Computed values

According to r2SCAN meta-GGA, LaAu2Sn2 (No. 129) has a states at Fermi level with spin-orbit coupling of 0.39 per eV per atom.

At the r2SCAN meta-GGA level, the AlB2-type ScB2 (0001) surface (terminated by half a plane of Sc over 2 B) shows a surface energy of 3.44 J/m2.

According to r2SCAN+rVV10 with HSE06 band edges, a Zn substitutional on In in AgMg2InSe4 (No. 8) (remark: further charges may be stable) has a transition level above valence band (0/-1) of 0.42 eV and a transition level below conduction band (0/-1) of 0.74 eV.

At the r2SCAN with HSE06 band edges level, Cl on O's site in Na2Te2O5 (C2/c) (site 8f at 0.15 0.5 0.25) shows a unpaired electrons (charge +1) of 0.00, a unpaired electrons (charge 0) of 1 and a unpaired electrons (charge -1) of 0.00.

According to r2SCAN meta-GGA, the (101) surface of RbK2PdF5 (P4/mbm) (ending in F (out of RbPdF) over F, K, K and F, from the bulk band edges) has an electron affinity of 3.69 eV.

According to PBE0, a Si substitutional on Zr neighboring an Y substitutional on Zr in m-ZrO2 has a transition level above valence band (0/-1) of 1.21 eV.

At the r2SCAN with HSE06 band edges level, a C substitutional on N in Ca3BN3 (No. 123) (2g site at (0, 0, 0.33), under growth conditions most favorable to the defect) shows a formation energy with Fermi level at valence band top (charge 0) of 1.16 eV and a formation energy with Fermi level at valence band top (charge -1) of 1.21 eV.

According to DD-RSH-CAM, a Cl substitutional on O in Cd3SiO5 (No. 129) (Wyckoff position 2c at (0.25, 0.25, 0.89)) (remark: further charges may be stable) has a transition level above valence band (+1/0) of 3.71 eV and a transition level below conduction band (+1/0) of 0.02 eV.

According to r2SCAN with HSE06 band edges, interstitial Ca in ordered Sr0.5Ca0.5F2 (No. 166) (growth conditions giving the lowest defect formation energy) (remark: further charges may be stable) has a formation energy with Fermi level in mid gap of -2.36 eV.

At the r2SCAN meta-GGA level, the (10-10) surface of PtAuIn2 (P-3m1) (ending in In over PtAu) shows an outer atoms move out from slab middle (In) of -0.22 Å.

According to r2SCAN+rVV10, the (110) surface of simple cubic Bi (Pm-3m) (ending in half a plane of Bi over Bi) has an outer atoms move out from slab middle (Bi) of -0.07 Å.

At the r2SCAN meta-GGA level, NbNiP (No. 62) shows a volume of 12.9 Å³/atom.